{"compound": "amorphous Al₂O₃ surface with OH at an areal density of 7.2 nm⁻²", "system": "surface Al atom (bonded to 3 O, and to O of the adsorbate; 1.5 Å below the adsorbate-free surface's top heavy atom) beside intact adsorbed Ti(OiPr)4, adsorbate coverage of 0.45 per nm²", "method": "r2SCAN+rVV10", "remark": "one small patch, and a learned potential made the glass; the surface is metastable, as it has a lower form; a bond of the surface opens", "shortest bond length Al-O [Å]": 1.69, "longest bond length Al-O [Å]": 1.83, "bond length Al-O (to the adsorbate) [Å]": 1.84}